Calculations on P in place of one Mo atom 5.2 Å below the Mo(111) surface with rev-vdW-DF2 yield a height of the phosphorus atom over the uppermost atoms of the pristine surface of -5.24 angstrom, a deviation of the phosphorus atom from the regular lattice position of 0.05 angstrom, a closest phosphorus–molybdenum contact distance of 2.60 angstrom, a partial charge on P from Bader analysis of -0.88 e and a largest shift in a host atom's position of 0.08 angstrom.
With rev-vdW-DF2, we obtain for P in place of one Si atom in the top plane of the Si-terminated CoSi2(111) surface a height of the phosphorus atom over the uppermost atoms of the pristine surface of -0.01 angstrom, a deviation of the phosphorus atom from the regular lattice position of 0.01 angstrom, a closest phosphorus–cobalt contact distance of 2.24 angstrom, a closest phosphorus–silicon contact distance of 2.64 angstrom, a partial charge on P from Bader analysis of -0.28 e and a largest shift in a host atom's position of 0.05 angstrom.
With rev-vdW-DF2, we obtain for the NiAl(100) slab with one P atom substituted at the Ni site 4.3 Å below its Al-terminated surface a height of the phosphorus atom over the uppermost atoms of the pristine surface of -4.04 angstrom, a deviation of the phosphorus atom from the regular lattice position of 0.26 angstrom, a closest phosphorus–nickel contact distance of 2.36 angstrom, a closest phosphorus–aluminum contact distance of 2.57 angstrom, a partial charge on P from Bader analysis of -1.65 e and a largest shift in a host atom's position of 0.32 angstrom.
Calculations on P in place of one Ir atom in the top plane of the Ir(111) surface with rev-vdW-DF2 yield a height of the phosphorus atom over the uppermost atoms of the pristine surface of 0.00 angstrom, a deviation of the phosphorus atom from the regular lattice position of 0.47 angstrom, a closest phosphorus–iridium contact distance of 2.44 angstrom, a partial charge on P from Bader analysis of 0.09 e and a largest shift in a host atom's position of 0.18 angstrom.
With rev-vdW-DF2, we obtain for atomic P on the Al/Ir-terminated IrAl(110) surface (2.0 P atoms/nm², most stable site) a height of the phosphorus atom over the uppermost atoms of the pristine surface of 1.64 angstrom, a closest phosphorus–iridium contact distance of 2.30 angstrom, a closest phosphorus–aluminum contact distance of 2.80 angstrom and a partial charge on P from Bader analysis of -0.08 e.
Calculations on a single phosphorus solute atom on a substitutional site 2.2 Å below the (110) surface of tungsten with rev-vdW-DF2 yield a height of the phosphorus atom over the uppermost atoms of the pristine surface of -2.15 angstrom, a deviation of the phosphorus atom from the regular lattice position of 0.03 angstrom, a closest phosphorus–tungsten contact distance of 2.60 angstrom, a partial charge on P from Bader analysis of -0.74 e and a largest shift in a host atom's position of 0.10 angstrom.
Calculations on P in place of one Si atom 2.7 Å below the Si-terminated hexagonal MoSi2(10-11) surface with rev-vdW-DF2 yield a height of the phosphorus atom over the uppermost atoms of the pristine surface of -2.66 angstrom, a deviation of the phosphorus atom from the regular lattice position of 0.07 angstrom, a closest phosphorus–molybdenum contact distance of 2.49 angstrom, a closest phosphorus–silicon contact distance of 2.56 angstrom, a partial charge on P from Bader analysis of -0.72 e and a largest shift in a host atom's position of 0.13 angstrom.
Calculations on a single phosphorus solute atom on a substitutional site 2.1 Å below the (0001) surface of ruthenium with rev-vdW-DF2 yield a height of the phosphorus atom over the uppermost atoms of the pristine surface of -2.08 angstrom, a deviation of the phosphorus atom from the regular lattice position of 0.02 angstrom, a closest phosphorus–ruthenium contact distance of 2.51 angstrom, a partial charge on P from Bader analysis of -0.16 e and a largest shift in a host atom's position of 0.10 angstrom.
With rev-vdW-DF2, we obtain for P in place of one Rh atom 3.3 Å below the Si-terminated MnP-type RhSi(011) surface (axes b < a < c) (remark: a whole plane shifted sideways, so it may depend on the slab's size) a height of the phosphorus atom over the uppermost atoms of the pristine surface of -3.12 angstrom, a deviation of the phosphorus atom from the regular lattice position of 0.46 angstrom, a closest phosphorus–silicon contact distance of 2.37 angstrom, a closest phosphorus–rhodium contact distance of 2.44 angstrom, a partial charge on P from Bader analysis of -0.47 e and a largest shift in a host atom's position of 0.53 angstrom.
With rev-vdW-DF2, we obtain for P adsorbed on Cu(110) (1.8 × 10¹⁴ P atoms/cm², lowest-energy position) a height of the phosphorus atom over the uppermost atoms of the pristine surface of 1.01 angstrom, a closest phosphorus–copper contact distance of 2.34 angstrom and a partial charge on P from Bader analysis of -0.40 e.
Calculations on P in place of one Si atom 4.5 Å below the Si-terminated IrSi(011) surface (axes b < a < c) with rev-vdW-DF2 yield a height of the phosphorus atom over the uppermost atoms of the pristine surface of -4.46 angstrom, a deviation of the phosphorus atom from the regular lattice position of 0.15 angstrom, a closest phosphorus–iridium contact distance of 2.36 angstrom, a closest phosphorus–silicon contact distance of 2.80 angstrom, a partial charge on P from Bader analysis of 0.14 e and a largest shift in a host atom's position of 0.21 angstrom.
Calculations on subsurface interstitial P under the Al-terminated γ-TiAl(110) surface (indices of the four-atom cell, 1.5 P atoms/nm², most stable site 2.15 to 5 Å deep) with rev-vdW-DF2 (remark: metastable, as a structure with a displaced host atom lies over 1 eV lower) yield a height of the phosphorus atom over the uppermost atoms of the pristine surface of -5.39 angstrom, a closest phosphorus–titanium contact distance of 2.26 angstrom, a closest phosphorus–aluminum contact distance of 2.29 angstrom and a partial charge on P from Bader analysis of -2.23 e.
Calculations on atomic P on the ferromagnetic Co(0001) surface (2.1 P atoms/nm², most stable site) with rev-vdW-DF2 yield a height of the phosphorus atom over the uppermost atoms of the pristine surface of 1.59 angstrom, a closest phosphorus–cobalt contact distance of 2.17 angstrom, a partial charge on P from Bader analysis of -0.14 e and a change in the slab's magnetic moment of -1.4 μB.
With rev-vdW-DF2, we obtain for a subsurface P interstitial in Al3Sc(111) (Al/Sc termination) (areal phosphorus concentration 1.1 nm⁻², lowest-energy configuration with the atom in the first 2.15 Å below the surface) (remark: a host atom moved far off its site; metastable, as a structure with a displaced host atom lies over 1 eV lower) a height of the phosphorus atom over the uppermost atoms of the pristine surface of -1.88 angstrom, a closest phosphorus–aluminum contact distance of 2.35 angstrom, a closest phosphorus–scandium contact distance of 2.70 angstrom and a partial charge on P from Bader analysis of -2.35 e.
Calculations on substitutional P at the W site 1.2 Å below the Si-terminated (112) surface of tetragonal WSi2 (P moves off-site on relaxation) with rev-vdW-DF2 yield a height of the phosphorus atom over the uppermost atoms of the pristine surface of 0.86 angstrom, a deviation of the phosphorus atom from the regular lattice position of 2.26 angstrom, a closest phosphorus–silicon contact distance of 2.25 angstrom, a partial charge on P from Bader analysis of -1.03 e and a largest shift in a host atom's position of 0.91 angstrom.
With rev-vdW-DF2, we obtain for P in place of one Ni atom 0.3 Å below the Ni/Si-terminated NiSi(111) surface (axes b < a < c, P relaxes off the site) a height of the phosphorus atom over the uppermost atoms of the pristine surface of 0.94 angstrom, a deviation of the phosphorus atom from the regular lattice position of 1.76 angstrom, a closest phosphorus–silicon contact distance of 2.30 angstrom, a partial charge on P from Bader analysis of -1.02 e and a largest shift in a host atom's position of 0.82 angstrom.
Calculations on P in place of one Ti atom 4.7 Å below the Si-terminated C54-TiSi2(111) surface (axes a < b < c) with rev-vdW-DF2 (remark: the clean surface is partly reconstructed) yield a height of the phosphorus atom over the uppermost atoms of the pristine surface of -5.00 angstrom, a deviation of the phosphorus atom from the regular lattice position of 0.69 angstrom, a closest phosphorus–silicon contact distance of 2.23 angstrom, a partial charge on P from Bader analysis of -1.11 e and a largest shift in a host atom's position of 0.27 angstrom.
Calculations on the TaSi2(10-12) slab with one P atom substituted at the Ta site 1.2 Å below its Si-terminated surface (P moves off-site on relaxation) with rev-vdW-DF2 (remark: metastable, as the impurity lies lower away from the site) yield a height of the phosphorus atom over the uppermost atoms of the pristine surface of -0.20 angstrom, a deviation of the phosphorus atom from the regular lattice position of 1.65 angstrom, a closest phosphorus–silicon contact distance of 2.26 angstrom, a closest phosphorus–tantalum contact distance of 2.58 angstrom, a partial charge on P from Bader analysis of -0.80 e and a largest shift in a host atom's position of 0.90 angstrom.
Calculations on one P dopant at a first-layer Nb lattice site of the Nb(110) slab with rev-vdW-DF2 yield a height of the phosphorus atom over the uppermost atoms of the pristine surface of -0.25 angstrom, a deviation of the phosphorus atom from the regular lattice position of 0.25 angstrom, a closest phosphorus–niobium contact distance of 2.62 angstrom, a partial charge on P from Bader analysis of -1.20 e and a largest shift in a host atom's position of 0.07 angstrom.
With rev-vdW-DF2, we obtain for Si/Ti-terminated TiSi(210) with one Ti atom 3.1 Å below the surface replaced by P (axes b < c < a, P relaxes off the site) (remark: metastable, as a structure with a displaced host atom lies lower) a height of the phosphorus atom over the uppermost atoms of the pristine surface of -2.19 angstrom, a deviation of the phosphorus atom from the regular lattice position of 1.21 angstrom, a closest phosphorus–silicon contact distance of 2.31 angstrom, a closest phosphorus–titanium contact distance of 2.38 angstrom, a partial charge on P from Bader analysis of -1.14 e and a largest shift in a host atom's position of 0.72 angstrom.
Calculations on Si/Ti-terminated Ti5Si3(0001) with one Ti atom 3.8 Å below the surface replaced by P with rev-vdW-DF2 yield a height of the phosphorus atom over the uppermost atoms of the pristine surface of -3.86 angstrom, a deviation of the phosphorus atom from the regular lattice position of 0.43 angstrom, a closest phosphorus–titanium contact distance of 2.43 angstrom, a closest phosphorus–silicon contact distance of 2.44 angstrom, a partial charge on P from Bader analysis of -1.03 e and a largest shift in a host atom's position of 0.27 angstrom.